Computed values

Calculations on ordered InP0.25As0.25Sb0.5 (Pmm2) with r2SCAN yield a cell volume per atom of 31.0 A^3/atom.

Calculations on ordered Hg0.75Zn0.25S0.25Te0.75 (R3m) with r2SCAN yield a cell volume per atom of 31.1 A^3/atom.

Calculations on SbIn3O6 (P21/m) with HSE06 yield a theoretical bandgap energy of 1.93 eV.

Calculations on In2Te (Cmcm) with r2SCAN yield a cell volume per atom of 30.8 A^3/atom.